First-principles data

zinc-blende InP, (110) facet, 10.4 Å thick layer by Vashishta (force field) -> surface energy 0.60 J/m2; vs lab value: surface energy = 0.86 J/m² (single crystal, (110) face, indentation bend fracture)